Calculated properties

Q: What does r²SCAN give for an AlCo2Cu(001) slab (C2/c) (thickness t = 4.1 Å)?
A: The DOS within ~0.2 eV of EF is 0.583 states/eV per atom, the spin polarisation near the Fermi level is -50.23 % and the maximum spin magnetic moment on a single atom is 1.882 μ_B.

Q: What does PBE give for a LiNiO2(001) slab (I41/amd) (thickness t = 6.3 Å)?
A: The work function is 4.97 eV.

Task: estimate the SevenNet-l3i5 (machine-learned potential) result for a neutral S-site vacancy (site 3 of 4) in a sheet of Mo3S4Te2 (27-atom simulation cell, with respect to the elemental phases).
Answer: energy of formation 2.81 eV

Q: What does r2SCAN+rVV10+SOC give for the (110) surface of NaAuPb (Fmmm) (9.8 Å film) (remark: doubtful: it includes the strain energy of another functional's geometry)?
A: The surface energy σ is 0.58 J m⁻².